r2SCAN meta-GGA predicts that monoclinic ZnCu<sub>6</sub>Ti in C2/m, No. 12 has a computed E<sub>g</sub> of 0.00 eV.
r2SCAN meta-GGA predicts that monoclinic InAu<sub>8</sub>Ag<sub>2</sub> in C2/m, No. 12 has a computed E<sub>g</sub> of 0.00 eV.